Simulation summary

According to HISS+SOC, the (11-20) surface of HgBiAs (P3m1) (8.2 Å film) (remark: doubtful: this k-mesh is coarse for a metal) has an EA of 3.82 eV.

At the HSE06 hybrid DFT level, the (11-20) surface of TlMnAsI6 (P312) (11.0 Å film) shows an EA of 3.94 eV.